Simulation summary

When Pt in place of one Ru atom 0.2 Å below the Ru/Si-terminated CsCl-type RuSi(110) surface is calculated with rev-vdW-DF2 (remark: this method missed its lab check on pure metals), the reaction energy ΔE for host + Pt(s) → Pt-substituted host + Ru(s) is -0.31 eV and the energy of the impurity at this site relative to the same kind of site 4.2 Å deep (negative means more stable here) is -0.96 eV.

We ran a collision-limit estimate on r²SCAN-D4//PBE0-D3(BJ) on the gas-phase reaction GaH2(iPr) → GaH2 + iPr (remark: not checked against measurements) and found that its log10 of the upper limit to the high-pressure-limit rate constant (s⁻¹) at 200 °C is -8.8, its log10 of the upper limit to the high-pressure-limit rate constant (s⁻¹) at 300 °C is -4.0 and its log10 of the upper limit to the high-pressure-limit rate constant (s⁻¹) at 400 °C is -0.7.

When an O atom (bonded to 4 In; to 3 In without the defect; 3.17 Å from the defect) at interstitial H (charge -1; as a hydroxyl; nearest metals In at 2.7 Å, In at 2.9 Å, In at 2.9 Å, In at 3.0 Å and In at 3.2 Å) in In2O3 in the amorphous state is calculated with LAK on r²SCAN geometries (remark: such values missed their lab check; a learned potential made the glass; the structure isn't a minimum in HSE06; it may ionize in a larger cell; metals trap two of the electrons, and in HSE06 such forms are almost never as stable as charge +1; includes a lasting rearrangement of the glass; the sign means little, as η is near 1), the ¹⁷O quadrupolar coupling constant C_Q is -3.02 MHz.

When the first transition state in the aqueous cleavage of the Si-N bond of Si(NH2)3-NH2 (a cluster model of silicon nitride) by water (helped by acetic acid) (3 further explicit waters, etchant at 1 mol/L, associative path; at this point: Si-O forms) is calculated with B3LYP-D4/C-PCM, the Si–N distance to the leaving group is 1.905 Å, the abs(ν_imag) is 138 1/cm, the Si-O distance (forming bond) is 2.321 Å and the angle θ between the incipient bond and the bond to the leaving group (LG) is 175 °.

When the GeCl + NH2 dissociation channel of the isolated GeCl(NH2) molecule is calculated with B2GP-PLYP-D3(BJ)//ωB97X-D3(BJ) (remark: not checked against measurements), the D_0 is 3.76 eV.

When the homogeneous gas reaction MoO2Br2 + BH3 → MoH(O)(BH2O)Br2 (addition route) is calculated with ωB97X-D3(BJ), the interatomic distance of the former B–H bond in the product is 4.35 Å, the Mayer bond order of the broken B-H bond in the product is 0.00, the length of the newly formed Mo–H bond in the product is 1.66 Å, the MBO of the newly formed Mo–H bond in the product is 0.90, the length of the newly formed B–O bond in the product is 1.35 Å and the MBO of the newly formed B–O bond in the product is 1.11.

When a single vacancy in diamond cubic elemental silicon (net spin 0 μB at charge 0 and 1 μB at charge -1) is calculated with HSE06 (remark: the spin is unsure; such barriers missed their lab check, and real ones can be far lower), the Marcus barrier for electron capture in charge state 0 is 0.03 eV and the hole capture barrier from Marcus theory (initial charge state -1) is 0.40 eV.

We ran r²SCAN ΔSCF on r²SCAN+rVV10 geometries on a surface Al atom (bonded to 6 Ru and 2 Al, and to 2 F of the adsorbate; 0.2 Å above the adsorbate-free surface's top heavy atom) beside reacted SF6 (split into F3S (on Ru), 2 × F (on Al and Ru) and F (on Al)) on clean (110) surface of RuAl (coverage 1.00 per nm²) (remark: its lab check passed, but had no case like this; other products may be lower) and found that its ΔBE(Al 2p3/2) vs. the substrate peak is 1.42 eV, its Al 2p3/2 initial-state shift vs. the substrate line is 1.24 eV and its relaxation contribution to the Al 2p3/2 chemical shift with respect to the substrate peak is 0.18 eV.

When an O atom (neighbours Zn at 1.99 Å (which has 4 O), Zn at 1.99 Å (4 O), Zn at 2.08 Å (4 O), In at 2.08 Å (4 O); 2.57 Å from the defect) at interstitial H (charge -1; as H on metal; nearest metals Zn at 1.7 Å, Zn at 1.7 Å, Zn at 2.6 Å, In at 3.0 Å and Zn at 3.1 Å) in amorphous InZnO_x (In/Zn = 1/3) is calculated with r²SCAN ΔSCF (remark: not checked against measurements; a learned potential made the glass; usually not the lowest form at this charge; includes a lasting rearrangement of the glass; without the cell's charged background, about 0.2 eV higher per unit of positive charge), the XPS chemical shift ΔEb of the O 1s level relative to its mean in the defect-free film is 0.14 eV.

We ran rev-vdW-DF2 on TiBr3(ads) → TiBr2(ads) + Br(ads) on Si-terminated C54-phase TiSi2(111) (remark: this method missed its lab check) and found that its transition-state energy relative to the adsorbed reactant is 0.14 eV.

We ran optB88-vdW//r²SCAN+rVV10 on the reaction [CH3O3S]* + MoO2Cl2 → Cl* + [CH3O3S]MoO2Cl at a full inhibitor layer of methanesulfonic acid (bound by MeSO3H + OH* → CH3SO3* + H2O; 3.4 per nm²) on a-SiO2 with an OH site density of 4.1 sites/nm² (1.45 nm² cell) (remark: not checked against measurements; an unconfirmed saddle; one patch of a glass that a learned potential made; the slab has a lower form) and found that its ETS − E(separated reactants) is 0.85 eV and its ETS − EIS, with the adsorbed state as initial state (IS) is 1.55 eV.

When Co(CH3NC(CH3)NCH2)(Me-amd) adsorbed on Al/Co-terminated CoAl(110) (Me-amd: N,N'-dimethylacetamidinate) is calculated with rev-vdW-DF2, the net charge of the adsorbed species by Bader analysis is -1.40 e, the ΔWF on adsorption, 1.6 nm² per adsorbate is -1.65 eV and the top harmonic vibrational frequency of the adsorbed species is 3053 1/cm.

When an isolated pair of neutral Sc and Hg atoms (lowest electronic state found, classical scattering by the repulsive part of the potential, Hg striking Sc at rest, by laboratory energy) is calculated with scalar-relativistic r²SCAN (remark: not checked against measurements), the −(1/N)(dE/dx)_n at E = 546 eV is 756 eV Å², the −(1/N)(dE/dx)_n at E = 1639 eV is 1400 eV Å², the −(1/N)(dE/dx)_n at E = 5462 eV is 2580 eV Å² and the −(1/N)(dE/dx)_n at E = 16386 eV is 4110 eV Å².

We ran ωB97M-V//ωB97X-D3(BJ) on gaseous Cr(CO)4 (name: tetracarbonylchromium) (remark: far from the other functionals; a ground state's spin is unsure) and found that its adiabatic ionization potential is 6.25 eV.

When Al(CH3)Cl2(a) → AlCl2(a) + CH3(a) on the molybdenum (321) surface is calculated with rev-vdW-DF2 (remark: this method puts whole depositions too far uphill), the reaction energy with each species adsorbed separately is -0.53 eV.

We ran r²SCAN+rVV10 with PBEsol's Born charges and ε∞ on rhombohedral barium metatitanate (No. 160) (remark: this method missed its lab check; the cell is polar, so this may be a frozen ferroelectric's response) and found that its total (electronic + ionic) dielectric constant (at 0 K) is 49.

When the aqueous cleavage of the Hf-O bond of Hf(OH)3-OTi(OH)3 (a cluster model of doped or mixed HfO2) by H3PO4 (3 further explicit waters, etchant at 1 mol/L, a path on which the metal first binds the new group) is calculated with ωB97M-V/SMD//B3LYP-D4 (remark: this method missed its lab check; includes the metal's uptake of water; the metal may hold too few waters; forms with a further bridge, which can be much lower, were left out), the G_rel of the reactant complex (RC) at 25 °C, with the infinitely separated reactants set to zero is -79.1 kJ mol⁻¹, the free energy of the Hf–O bond-forming transition state TS1 relative to the isolated reactants at 25 °C is -27.6 kJ mol⁻¹, the ΔG of the first intermediate (bond unbroken, new non-aqua ligand on the metal) vs. separated reactants at 25 °C is -107.3 kJ mol⁻¹, the G(TS2, 2 H transfers) − G(separated reactants) at 25 °C is -46.9 kJ mol⁻¹, the second-intermediate free energy referenced to the free reactants (bond not yet broken, entering group other than water bonded to the metal, 25 °C) is -81.9 kJ mol⁻¹ and the TS3 free energy vs. free reactants (Hf-O bond rupture, 25 °C) is -21.4 kJ mol⁻¹.

We ran r²SCAN+rVV10 on clean Si-Co-Si trilayer-terminated CoSi2(111) with adsorbed CHF3 (coverage 0.91 per nm², intact) and found that its net charge of the adsorbed species by Bader partitioning is -0.04 e and its change in work function on adsorption (ΔΦ) is 0.24 eV.

When h-BN-like GaN with 8.33% Sc substitution on the cation sublattice, layers constrained to be planar (clamped to the wurtzite phase's (0001) plane at 0% biaxial strain, one quasi-random Ga44Sc4N48 cell) is calculated with HSE06 on r²SCAN+rVV10 geometries (remark: not checked against measurements), the relative energy (wurtzite film = 0) is 515.0 meV per formula unit.

When the gas-phase reaction Ru(chd)(CO)3 → Ru(chd)(CO)2 + CO (chd: 1,3-cyclohexadiene) is calculated with ωB97M(2)//PBE0-D3(BJ) (remark: this method missed its lab check), the bond dissociation enthalpy, ΔH_298 is 172.9 kJ mol⁻¹.

When the 16 non-hydroxyl O atoms (those within 4 Å of the defect) at an O vacancy holding two H (charge +2; as one H on metal and a hydroxyl; the missing O was bonded to 3 In and 1 Ga; nearest metals Ga at 1.9 Å, In at 2.3 Å, In at 2.4 Å, In at 2.6 Å and In at 3.5 Å) in a-InGaZnO4 (low density, 5.53 g/cc) is calculated with r2SCAN (remark: not checked against measurements; a learned potential made the glass; includes a lasting rearrangement of the glass; without the cell's charged background, about 0.2 eV higher per unit of positive charge), the average initial-state O 1s core-level binding energy shift relative to the same atoms in the defect-free structure is 0.15 eV.

We ran transition-state theory with Eckart tunneling on ωB97M-V//ωB97X-D3(BJ) on the gas-phase oxidative addition MoI4 + NH3 → MoH(NH2)I4 (remark: this method missed its lab check on rates; needs a change of spin, so may be far slower; may be far slower at low pressure) and found that its log10 k_HPL (singlet pathway, T = 100 °C, k in cm³/molecule/s) is -37.4, its log10 k_HPL (singlet pathway, T = 200 °C, k in cm³/molecule/s) is -32.4, its log10 k_HPL (singlet pathway, T = 300 °C, k in cm³/molecule/s) is -29.0 and its log10 k_HPL (singlet pathway, T = 400 °C, k in cm³/molecule/s) is -26.6.

We ran HSE06 on a Si-O• centre near the interface of SiO2 on Si(001), model 2 (3.4 Å into the amorphous SiO2 from interface 2, total charge 0, reaction: O-H → bare O + H in a nearby bond) (remark: one path at one site in one model; an end point may not be fully relaxed; not checked against measurements) and found that its ETS − EIS is 3.72 eV.

When WF6 on Si0.5Ge0.5(100) whose Si–Ge dimers carry OH on Si and H on Ge, alternating sides along the row (coverage 0.82 per nm², intact) is calculated with r²SCAN+rVV10 (remark: one random arrangement of the alloy), the shortest adsorbate–surface W–O distance is 2.21 Å, the length of the shortest O-H···F H-bond, measured from the surface H atom to the acceptor is 2.02 Å and the largest change in W-F bond length on adsorption is 0.046 Å.

When gaseous TeCl(SH)⁺ (doublet, cation of: chloro(sulfanyl)tellurium) is calculated with ωB97X-D3(BJ), the Hirshfeld charge q(Te) is 0.68 e, the Hirshfeld charge q(Cl) is 0.07 e, the sum of Hirshfeld atomic charges over the SH fragment is 0.25 e, the Hirshfeld atomic spin population of tellurium is 0.66, the Hirshfeld atomic spin population of chlorine is 0.09 and the Hirshfeld spin population on the sulfanyl ligand is 0.25.

We ran r²SCAN-D4//ωB97X-D3(BJ) on the gas-phase dissociative electron attachment e⁻ + (CH2SiH3)2 → SiH3CH2CH2⁻ (as loosely held pieces) + SiH3 (parent molecule: 1,4-disilabutane) (remark: not checked against measurements) and found that its thermodynamic threshold (T = 0 K) is 2.81 eV.

We ran r²SCAN-D4//ωB97X-D3(BJ) on the reaction Ir(PF3)4(g) + e⁻ → Ir(PF3)3⁺(g) + PF3(g) + 2e⁻ (remark: not checked against measurements) and found that its thermodynamic threshold (T = 0 K) is 9.40 eV.

We ran transition-state theory on ωB97M(2)//PBE0-D3(BJ) on the gas-phase reaction SiMe3(NEt2) + NH3 → SiMe3(NH2) + HNEt2 (remark: not checked against measurements; the barrier from the reactants' complex may be much higher) and found that its lg(k′/s⁻¹) at 200 °C and 100 Pa coreactant partial pressure, pseudo-first-order is -14.4, its lg(k′/s⁻¹) at 300 °C and 100 Pa coreactant partial pressure, pseudo-first-order is -11.5 and its lg(k′/s⁻¹) at 400 °C and 100 Pa coreactant partial pressure, pseudo-first-order is -9.5.

We ran r2SCAN on an O atom (bonded to 2 In, 1 Ga and 1 Zn at 1.87 to 2.24 Å) in amorphous In-Ga-Zn oxide (In:Ga:Zn = 4:1:1) (defect-free, quenched sample 4) (remark: such values missed their lab check; a learned potential made the glass) and found that its ¹⁷O quadrupolar coupling constant C_Q is 1.95 MHz and its asymmetry parameter η of the electric field gradient tensor is 0.32.

We ran r2SCAN on tungsten silicide (WSi2) (No. 139) (C11b structure, in biaxial tension in (001), equal strains in the plane, free along its normal) and found that its lowest normal-mode frequency of a small supercell at biaxial strain ε = 8% (centre-of-mass translations omitted, negative for an unstable mode) is 2.37 THz and its lowest normal-mode frequency of a small supercell at biaxial strain ε = 12% (centre-of-mass translations omitted, negative for an unstable mode) is -0.45 THz.

When (111) cleavage through a layer of substitutional Ru on Pt sites in platinum (Pt) (No. 225) (3.72 Ru per nm² or 1 per 4 primitive cells of the plane, neutral cell, cut between atomic planes 2.27 Å apart) is calculated with RPBE on rescaled r²SCAN geometries (remark: not checked against measurements), the relaxed work of separation W_sep (both surfaces combined) is 2.88 J/m^2.

When the band of the Mo-O stretch of O bonded to Mo (one mode per cell) at the reacting site after the step MoOCl4 → MoOCl3* + Cl* on bare Al(111) surface (1.1 nm² cell) is calculated with PBEsol (remark: not checked against measurements; the product may have lower forms), the per-cell infrared absorption intensity for light polarized normal to the surface is 34 km/mol.